Compound, Symmetry, Functional, Result
Au2MgGd, No. 225, r²SCAN+rVV10, enthalpy of formation -0.7 eV atom⁻¹
BeCN2, No. 36, r²SCAN, volume per atom 9 A^3/atom
Au2PbF8, No. 87, HSE06, magnetic moment per atom 0.0 μB/atom
KBr2F, No. 123, r²SCAN+rVV10, magnetic moment per atom 0.0 μB/atom
Na2TaWO6, I4/mmm, r²SCAN, crystal density 7.04 g/cc; decomposition energy (negative if stable) 27 meV/atom; cohesion energy 6.08 eV atom⁻¹; density of states at the Fermi level 0.16 per eV per atom
Eu2HIF2, No. 156, "r²SCAN+U, with Eu²⁺ and U = 5 eV", r2SCAN+U band gap including 4f electrons 3.33 eV
LaMoAsH, P4/nmm, r²SCAN, maximum magnetic moment on an individual atom 0.50 Bohr magnetons; magnetization 0.00 T; magnitude of the spin polarisation P at the Fermi energy 0.0 %; energy gain of the FM state over the most stable alternative spin configuration -11.1 meV per magnetic atom
BiTlCs2F6, No. 225, an optimally tuned hybrid with spin-orbit coupling, calculated E_g 4.1 eV
Zn3Cu, No. 166, r²SCAN, crystal density 8.11 g/cc; decomposition energy (negative if stable) 75 meV/atom; cohesion energy 2.09 eV atom⁻¹; density of states at the Fermi level 0.24 per eV per atom
Ta2HfB6, No. 191, r²SCAN, enthalpy of formation -0.8 eV atom⁻¹
VOF, Cm, r²SCAN+U, enthalpy of formation -2.8 eV atom⁻¹
L10 Ni2FeGa, I4/mmm, r²SCAN, volume per atom 12 A^3/atom